Simulation summary

Task: estimate the HSE06 result for MgNbNi$_{2}$ (Fm$\bar{3}$m).
Answer: computed band gap 0.00 eV

Task: estimate the r²SCAN+SOC result for BaBi2 (Fd-3m).
Answer: density of states within about 0.2 eV of the Fermi level 0.622 states/eV per atom

Q: What does LDA give for F (R-3m)?
A: The volume is 11.0 Å³ per atom.

Task: estimate the revTPSS result for Sc$_{4}$BSb$_{2}$ (I4/mmm).
Answer: volume 21.6 Å³ per atom

Task: estimate the LDA result for LaMnGe (P4/nmm) (ε_[001] = +2%, uniaxial).
Answer: volume 19.8 Å³ per atom

Task: estimate the r²SCAN-L result for Y3TaO7 (Cmcm).
Answer: computed band gap 3.73 eV

Task: estimate the PET-OMAD-S (machine-learned potential) result for Hf$_{3}$ZrCN$_{2}$ (R3m).
Answer: bulk modulus 186 GPa

Task: estimate the PBEsol result for MnPt3Ni4 (P4/mmm) (-1% biaxial strain in the (001) plane) (remark: not the ground state).
Answer: density of states within about 0.2 eV of the Fermi level 1.443 states/eV per atom, spin polarisation near the Fermi level -22.01 %, largest spin moment on one atom 3.315 μB, magnetocrystalline anisotropy (positive for an easy axis) 0.235 meV/atom, magnetocrystalline anisotropy per volume (positive for an easy axis) 3.015 MJ/m³ and orbital moment of the most magnetic element 0.006 μB

Q: What does PBEsol give for Na$_{2}$PbGe$_{2}$Te$_{4}$ (C2/m)?
A: The hole mass (harmonic mean over directions) is 0.152 m_e.

Q: What does r²SCAN give for ZrVCu$_{2}$Si$_{4}$ (P4mm)?
A: The volume is 14.0 Å³ per atom.

Task: estimate the HISS result for C$_{22}$H$_{8}$S$_{6}$ (P$\bar{1}$) (at 0.5 GPa).
Answer: computed smallest direct gap 1.409 eV and hole mass (harmonic mean over directions) 3.969 m_e

Task: estimate the PBEsol result for BaIrGeO$_{6}$ (P312).
Answer: density of states within about 0.2 eV of the Fermi level 0.620 states/eV per atom, spin polarisation near the Fermi level 32.96 % and largest spin moment on one atom 0.961 μB